ClF (#107)
functional: hybrid DFT (HSE06)
computed energy gap: 4.0 eV

ordered Ge0.875Si0.125 (#6)
functional: hybrid DFT (HSE06)
computed energy gap: 0.9 eV

K5V10O27F (#6), start: r²SCAN
functional: GW (G0W0 from r2SCAN)
computed energy gap: 3.7 eV

InGa12AlN14 (R3)
functional: hybrid DFT (HSE06)
computed energy gap: 2.9 eV